Simulation summary

With r²SCAN+rVV10, we obtain for the reaction Si-H + H2 → Si-H + H2 of one molecule with one Si-H bond in amorphous SiCN:H with a hydrogen content of 39 at.% (simulation cell Si36N22C28H54) (at one 1.49 Å bond picked for a low transition state, with the attacked Si bonded to 1 H, 2 N and 1 C, and the leaving H to 1 Si, with the molecule beside it, before it reacts) (remark: the glass is a bond-switching model) a distance of the departing hydrogen atom from the attacked silicon atom of 1.49 Å, a distance between the attacked Si and the attacking H of the molecule of 4.34 Å, an attacking hydrogen–transferred hydrogen separation of 0.75 Å and a H–H distance between the leaving and transferred atoms of 2.49 Å. With ωB97X-D3(BJ), we obtain for gaseous SbHBr2⁻ (doublet, anion of: dibromohydridoantimony) a Sb–H separation of 1.698 Å, a center-to-ligand Sb-Br separation of 2.752 Å, a θ(Br–Sb–Br) of 170 deg and a Br–Sb–H valence angle of 85 deg. Calculations on gaseous HC3N⁻ (doublet, anion of: cyanoacetylene) with ωB97X-D3(BJ) yield a r(C–H) of 1.097 Å, a shortest C–C bond length of 1.289 Å, a bond length r_max(C–C) of 1.385 Å and a r(C–N) of 1.169 Å. With r²SCAN+rVV10, we obtain for the band of the symmetric Ru-C stretch of CH3 bonded to three Ru (mixed with the skeletal bend at Ru bonded to C and 9 Ru; one mode per cell) at the reacting site before the step Me* + H* → CH4 (earlier: CH4 dissociates at a bond to H) on bare Ru(0001) (1.0 nm² cell) (remark: such values missed their lab check in r2SCAN+rVV10) a harmonic wavenumber of 385 1/cm and a ν̃_harm with H replaced by ²H of 365 1/cm. Calculations on the peroxide state of self-trapped holes (charge +2) in amorphous In-Ga oxide with cation ratio In:Ga = 1:2 (on atoms within a few Å of an O site at the VBM, initial O–Ga bond lengths 1.85, 1.89 and 1.92 Å) with DFT-HSE06 (remark: a learned potential made the glass; not checked against measurements, and a related check on crystals missed; a single hole may be bound too weakly; one site in one model) yield an effective electron–electron correlation energy U of -0.87 eV. Calculations on the gas-phase ion-pair formation e⁻ + Co(CO)(NO) → Co(CO)⁺ + NO⁻ + e⁻ with CCSD(T)//ωB97X-D3(BJ) (remark: not checked against measurements; some of this molecule's thresholds have a large triples correction) yield an Eth (thermochemical, 0 K) of 9.00 eV. Calculations on the band of the bend of SiH bonded to three Si (2 modes per cell) at the reacting site after the step GeH4(g) → GeH3* + H* (at two neighbouring top atoms (bare Si and bare Si)) on otherwise H-covered Si(111) (1.2 nm² cell) with DFT-PBEsol (remark: not checked against measurements; the product may have lower forms) yield an infrared intensity per cell for polarization perpendicular to the surface of 0.1 km/mol. Calculations on the gas-phase dissociative electron attachment e⁻ + TiF4(OH2) → TiF3(OH2)⁻ (as loosely held pieces) + F with r²SCAN-D4//ωB97X-D3(BJ) (remark: not checked against measurements; a ground state's spin is unsure) yield an Eth (thermochemical, 0 K) of 5.20 eV. Calculations on polar orthorhombic (Pca21) Hf0.5Zr0.5O2 with Zn on 3.12% of the cation sites and compensating vacancies on 1.56% of the O sites ((111)-oriented film at -2% biaxial strain, single Zr16Hf15ZnO63 special quasirandom structure) with DFT-r2SCAN (remark: not checked against measurements) yield an average low-frequency dielectric constant at constant strain of 22.8, a film k value (static, out-of-plane, fixed strain) of 24.2, a one third of the trace of the optical dielectric tensor of 4.84, a κ along the long axis a (static, fixed strain) of 19.5, a low-frequency dielectric constant along [010], clamped cell of 23.7 and an εc at fixed strain (static, polar axis) of 25.1. With r²SCAN+rVV10, we obtain for a free-standing (001) film of 4 cation layers cut from monoclinic (P21/c) HfO2 (in-plane lattice relaxed, with areas as cut, bare) (remark: not checked against measurements; the film left that phase as it relaxed, and what it became depends on the search) a lower principal in-plane strain from the bulk's lattice (positive if tensile) of -8.52 %, a higher principal in-plane strain from the bulk's lattice (positive if tensile) of 6.68 % and an energy gained by relaxing the in-plane lattice of 246.8 meV per cation. With HSE06-D3(BJ)//r²SCAN+rVV10, we obtain for the reaction N-H* + Si2H6 → N-SiH2(SiH3)* + H2 on a-Si3N4 with 4.3 NH2/nm² and 4.3 NH/nm² (surface cell area 1.16 nm²) (remark: r2SCAN+rVV10 missed its lab check on barriers; a lower path may exist; its edge-sharing tetrahedra may be unusually reactive; one patch of a glass that a learned potential made; the slab has a lower form) a transition-state energy relative to the adsorbed state of 1.37 eV and an apparent barrier (transition state vs. separated reactants) of 0.72 eV. Calculations on the gas-phase dissociative ionization e⁻ + SnMe3(NC4H8) → SnMe3 + NC4H8⁺ (rearranged) + 2 e⁻ (ligand: pyrrolidino) with PBE0-D3(BJ)//ωB97X-D3(BJ) (remark: not checked against measurements) yield an Eth (thermochemical, 0 K) of 7.83 eV. With ωB97M-V//ωB97X-D3(BJ), we obtain for gaseous Ru(allyl) (name: (allyl)ruthenium) (remark: not checked against measurements) an ionisation energy (vertical) of 6.62 eV and an ionization energy (adiabatic) of 6.49 eV. Calculations on Ta(NH)Br3* → Ta(HBr)NBr2* on the N-terminated ε-TaN(10-11) surface with harmonic transition-state theory on RPBE//rev-vdW-DF2 (remark: only an estimate, as no saddle converged) yield a log10 k_fwd (s⁻¹) at 200 °C of -5.8, a log10 k_fwd (s⁻¹) at 300 °C of -2.5, a log10 k_fwd (s⁻¹) at 400 °C of -0.2 and a log10 kr (s⁻¹) for the reverse reaction at 300 °C of 7.5. With r²SCAN+rVV10 with HSE06 band edges, we obtain for a molybdenum-for-aluminum substitution in AlSb (aluminium antimonide) (Δμi = 0 for all elements, relative to the elemental phases) (remark: not checked against measurements) a midgap formation energy of 3.25 eV and a favored charge state for the Fermi level at the gap center of 0.00 e. With DFT-PBEsol, we obtain for a single Ru adatom on the W_0.75Ga_0.25 top layer of W(110) (remark: not checked against measurements; the added element's arrangement is assumed) a lowest hopping diffusion barrier of 1.216 eV and an Ea (exchange mechanism, adatom with surface atom) of 0.850 eV. Calculations on monoclinic (P21/c) HfO2 with Gd on 12.5% and Si on 6.25% of cation sites and compensating vacancies on 3.12% of O sites (zero pressure, one Hf26Gd4Si2O62 SQS) with r²SCAN+rVV10 yield a volumetric mass density of 9.275 g/cm³ and an effective phonon frequency of the polar modes of 338 1/cm. Calculations on tetragonal (P42/nmc) HfO2 with Ce on 9.38% of the cation sites (stress-free, one quasi-random Hf29Ce3O64 cell) with r²SCAN+rVV10 (remark: not checked against measurements) yield a K_VRH of 202 GPa and a modulus of rigidity (Hill average) of 68 GPa. With r²SCAN with semicore states, we obtain for an O atom (bonded to 1 In, 1 Ga and 1 Zn at 1.86 to 2.10 Å) in amorphous 2:1:2 indium-gallium-zinc oxide (quenched structure 2, no defects) (remark: such values missed their lab check; a learned potential made the glass) an electric quadrupole coupling constant C_Q of the O-17 nucleus of 4.30 MHz. With ωB97M-V//ωB97X-D3(BJ), we obtain for the electron-attachment-induced cleavage of vapor-phase Se(SiH3)Cl into neutral Se(SiH3) and the atomic chlorine anion (remark: not checked against measurements) an Eth (thermochemical, 0 K) of -1.06 eV. Calculations on the gas-phase reaction SeH(tBu) → SeH + tBu with ωB97M(2)//PBE0-D3(BJ) yield a bond dissociation energy at 298 K (as an enthalpy) of 260.6 kJ/mol. Calculations on the gas-phase dissociation InMeI⁺ → InMe⁺ + I with ωB97M-V//ωB97X-D3(BJ) (remark: not checked against measurements) yield a dissociation energy (T = 0 K) of 2.34 eV. Calculations on the gas-phase dissociative ionization e⁻ + W(NtBu)(NMe2)2 → W(NtBu)(NMe2)⁺ + NMe2 + 2 e⁻ with ωB97M-V//ωB97X-D3(BJ) (remark: not checked against measurements; a ground state's spin is unsure; spin-contaminated) yield an Eth (thermochemical, 0 K) of 10.23 eV. Calculations on the Al(111)/wz-Al0.67Sc0.33N(0001)/Al(111) heterostructure under short-circuit conditions (single-domain ordered-alloy slab with 6 cation planes, minority cations forming zigzag chains, fcc aluminum strained to fit the slab, atomically abrupt interfaces) with PBEsol on r²SCAN+rVV10 geometries (remark: the same calculation in r2SCAN+rVV10 missed its lab check; the film is so thin that its interfaces distort its middle; an electrode reconstructed; includes any change in the interface's bonding) yield an n-type SBH difference between polarization states (away from minus toward the electrode) of -0.17 eV.